Calculated properties

According to r2SCAN+rVV10, the reaction RuCpEt(CO)2 → C9H9O2Ru* + H* (by C-H scission; RuCpEt(CO)2 = dicarbonyl(cyclopentadienyl)(ethyl)ruthenium) at a full inhibitor layer of bis(dimethylamino)dimethylsilane (bound by SiMe2(NMe2)2 → SiC6H17N2* + ½ H2; 1.9 per nm²) on bare Ru(0001) (1.57 nm² cell) (remark: an unconfirmed saddle; the inhibitors move aside, over an unknown barrier) has a Bader charge of the reacting Ru atom at the transition state of 0.06 e, a Bader charge of the reacting C atom at the transition state of -0.27 e and a Bader charge of the reacting H atom at the transition state of -0.03 e.